First-principles data

dimerized Si(100)-(2×1) with one terminal Si-H bond per dimer atom, etch step (*Si)2(*SiH)SiF + HF(g) → (*Si)(*SiH)SiF2 + *SiH (HF breaking the Si-Si back bond; biaxially strained by -2%), 1.14 nm² cell / transition-state theory on HSE06-D3(BJ)//r2SCAN+rVV10 with a ωB97M-V cluster correction (remark: r2SCAN+rVV10 missed its lab check on barriers) / decadic logarithm of the barrier-crossing frequency per vacant site in s⁻¹ from the gas at 1 Torr and 25 °C -20.5 / decadic logarithm of the barrier-crossing frequency per vacant site in s⁻¹ from the gas at 1 Torr and 250 °C -10.4 / decadic logarithm of the barrier-crossing frequency per vacant site in s⁻¹ from the gas at 1 Torr and 600 °C -4.9 / base-10 logarithm of the first-order rate constant in s⁻¹ for reaction of the adsorbed reactant at 25 °C -15.8 / base-10 logarithm of the first-order rate constant in s⁻¹ for reaction of the adsorbed reactant at 250 °C -3.6 / base-10 logarithm of the first-order rate constant in s⁻¹ for reaction of the adsorbed reactant at 600 °C 2.9
α-cristobalite SiO2(101) with 4.9 single silanols per nm², etch step (*O)2TiF2 + H2O(g) → (*O)TiF2(OH) + *OH (H2O breaking the Ti-O back bond; once the site has reacted with 1 HF; Ti in place of the reacting Si atom; the site also has a dative bond to *OH), 1.63 nm² cell / transition-state theory on HSE06-D3(BJ)//r2SCAN+rVV10 (remark: r2SCAN+rVV10 missed its lab check on barriers) / decadic logarithm of the barrier-crossing frequency per vacant site in s⁻¹ from the gas at 1 Torr and 25 °C -4.4 / decadic logarithm of the barrier-crossing frequency per vacant site in s⁻¹ from the gas at 1 Torr and 250 °C -1.8 / decadic logarithm of the barrier-crossing frequency per vacant site in s⁻¹ from the gas at 1 Torr and 600 °C -0.3 / base-10 logarithm of the first-order rate constant in s⁻¹ for reaction of the adsorbed reactant at 25 °C -2.8 / base-10 logarithm of the first-order rate constant in s⁻¹ for reaction of the adsorbed reactant at 250 °C 3.6 / base-10 logarithm of the first-order rate constant in s⁻¹ for reaction of the adsorbed reactant at 600 °C 7.1